First-principles data

| Compound | Case | Theory | Remark | Result |
|---|---|---|---|---|
| Sb-doped Cu Σ5 (210)[001] symmetric tilt grain boundary (fcc) | solute coverage of one atom per 0.86 nm² | DFT (r2SCAN) | not checked against measurements | ΔE_seg,FS from substitutional bulk Cu, solute in as-cleaved position, negative if bound -2.36 eV |
| Ti at the coincidence-site interface formed by joining Cu(111) to Ru(0001) | solute coverage 1 atom per 0.72 nm², 13:12 coincidence cell, 16.1° rotation, Ru strained -2.7% and -2.7% | DFT (r2SCAN) | not checked against measurements; an idealized interface, with no sites tried inside the Ru; the conductor would break within itself first | fracture-surface segregation energy of a solute in Cu, from a bulk substitutional site to the Cu fracture surface, negative if bound -0.20 eV |
| Pd at the Cu(111)/TaN(0001) coincidence interface with N-terminated WC-type TaN | one solute atom per 0.66 nm², with TaN strained -0.6% and -0.6% to fit a 4:3 surface-cell match at 30° rotation | DFT (r2SCAN) | not checked against measurements; an idealized interface, with no sites tried inside the TaN; the fracture surfaces are metastable | E_seg^FS, solute from a bulk substitutional site in Cu to the TaN fracture surface (negative = binding) 1.20 eV |
| Cl at the Cu(111)/α-Al2O3(0001) coincidence interface with Al-terminated α-Al2O3 | one solute atom per 0.72 nm², with Al2O3 strained -4.2% and -4.2% to fit a 13:4 surface-cell match at 13.9° rotation | DFT (r2SCAN) | not checked against measurements; an idealized interface, with no sites tried inside the Al2O3; the cell's two interfaces act on each other across the thin layer; the fracture surfaces are metastable | fracture-surface segregation energy of a solute in Cu, from a bulk substitutional site to the Cu fracture surface, negative if bound -5.44 eV |
| interfacial Mo in the Cu(111)/Si3N4(0001) coincidence interface (beta polymorph of Si3N4) | one solute atom per 0.50 nm², with Si3N4 strained -0.3% and -0.3% to fit a 9:1 surface-cell match at 0° rotation | DFT (r2SCAN) | not checked against measurements; an idealized interface, with no sites tried inside the Si3N4; the conductor would break within itself first; the fracture surfaces are metastable; includes a transfer of charge that parted faces wouldn't have | E_seg^FS, solute from a bulk substitutional site in Cu to the Si3N4 fracture surface (negative = binding) -1.16 eV |
| Ti at the coincidence interface of Cu(111) with C-terminated 3C-SiC(-1-1-1) | one solute atom per 0.72 nm², matched at 13:9 surface cells, rotated by 13.9°, SiC strained by -1.4% and -1.4% | DFT (r2SCAN) | not checked against measurements; an idealized interface, with no sites tried inside the SiC | fracture-surface segregation energy of a solute in Cu, from a bulk substitutional site to the Cu fracture surface, negative if bound -0.19 eV |
| F at the Cu(111)/α-quartz SiO2(0001) coincidence interface with O-terminated SiO2 | one solute atom per 0.66 nm², with SiO2 strained 2.8% and 2.8% to fit a 4:1 surface-cell match at 0° rotation | DFT (r2SCAN) | not checked against measurements; an idealized interface, with no sites tried inside the SiO2; the fracture surfaces are metastable; the conductor would break within itself first; the bare oxygen-rich face may have a lower form | fracture-surface segregation energy of a solute in Cu, from a bulk substitutional site to the Cu fracture surface, negative if bound -3.03 eV |
| Ta at the coincidence interface of Cu(111) with Ti-terminated TiN(111) | one solute atom per 0.66 nm², matched at 4:3 surface cells, rotated by 30°, TiN strained by -2.4% and -2.4% | DFT (r2SCAN) | not checked against measurements; an idealized interface, with no sites tried inside the TiN; the conductor would break within itself first | E_seg^FS, solute from a bulk substitutional site in Cu to the TiN fracture surface (negative = binding) 0.87 eV |
| Mn at the coincidence interface of Cu(111) with bcc Ta(110) | one solute atom per 0.78 nm², matched at 14:10 surface cells, rotated by 10.2°, Ta strained by 3.1% and -2.7% | DFT (r2SCAN) | not checked against measurements; an idealized interface, with no sites tried inside the Ta; the conductor would break within itself first | fracture-surface segregation energy of a solute in Cu, from a bulk substitutional site to the Cu fracture surface, negative if bound -0.11 eV |
| Ag-segregated Cu(111)/wz-AlN(000-1) coincidence interface, N-terminated | one solute atom per 0.72 nm², with AlN strained -2.2% and -2.2% to fit a 13:9 surface-cell match at 13.9° rotation | DFT (r2SCAN) | not checked against measurements; an idealized interface, with no sites tried inside the AlN; the fracture surfaces are metastable; the conductor would break within itself first | fracture-surface segregation energy of a solute in Cu, from a bulk substitutional site to the Cu fracture surface, negative if bound -0.92 eV |